First-principles data

According to rVV10, a neutral vacancy on the Hf sublattice (V_Hf) in ordered Hf0.5Ti0.5Se1.5Te0.5 (space group Pm) (periodic cell with 24 atoms) (remark: doubtful: the cell, or its vacuum, may be too small for this result) has a density of states within about 0.4 eV of the Fermi level of 0.384 states/eV per atom.
At the HISS level, HfVS2Se2 (space group C2/m) shows a calculated band gap of 0.00 eV.
At the hybrid DFT (HSE06) level, rubidium calcium chloride (RbCaCl3) (space group P4/mbm) shows a volume of 30.8 Å³ per atom.
At the PBEsol+U level, a (101) slab of U2O2Te (space group I4/mmm) (film thickness 3.7 Å) (remark: doubtful: it includes the strain energy of another functional's geometry) shows a surface energy of 0.37 J/m².
At the DFT (PBEsol) level, neutral Ga on the Al site (Ga_Al) in ordered ScRu2Ga0.5Al0.5 (space group P4/mmm) (periodic cell with 32 atoms) shows a density of states within about 0.4 eV of the Fermi level of 0.997 states/eV per atom.
At the N12-SX level, an atomically thin sheet of YHSe2 (space group P21/m) (1 monolayer) shows an ionization potential of 6.47 eV.
According to EAM (force field), MoCo8 (space group I4/mmm) has a volume of 11.7 Å³ per atom.
According to DFT (r2SCAN), Ru substituting for Ir in V6IrAl (space group Pm-3) (1 in 4) has a density of states within about 0.4 eV of the Fermi level of 0.859 states/eV per atom.
At the hybrid DFT (HSE06) level, a neutral vacancy on the Sn sublattice (V_Sn) in U2Ir2Sn (space group P4/mbm) (periodic cell with 30 atoms) (remark: doubtful) shows a net spin moment of the cell of 24.77 μB.
According to hybrid DFT (HSE06), neutral Ga on the Te site (Ga_Te) (site 6 of 6) in a sheet of InGa2Te3 (periodic cell with 36 atoms) has a largest spin moment on one atom of 0.138 μB.
According to DFT (PBEsol), Pb incorporated on the La sublattice (Pb_La) in low-temperature orthorhombic La2NiO4 (12.5% Pb doping) has a density of states within about 0.4 eV of the Fermi level of 0.223 states/eV per atom and a spin polarisation near the Fermi level of -30.21 %.
According to DFT (r2SCAN), Y2Co2Zn (space group Immm) has an energy of formation of -0.16 eV per atom.
At the PET-MAD-S 1.6 (machine-learned potential) level, Zr3TaSi2 (space group Fmm2) shows an energy of formation of -0.77 eV per atom.
At the optB88-vdW level, neutral As on the Al site (As_Al) in ordered In0.75Al0.25As0.75Sb0.25 (space group Pm) (32-atom cell, chemical potentials of the pure elements) (remark: doubtful: it includes the strain energy of another functional's geometry) shows a defect formation energy of 2.04 eV.
According to hybrid DFT (HSE06), Fe9Se7S (space group F-43m) (remark: doubtful) has a largest spin moment on one atom of 3.159 μB.
According to revTPSS, ordered LiAlSe0.5S1.5 (space group C2) (remark: doubtful) has a hole mass (harmonic mean over directions) of 0.736 m_e.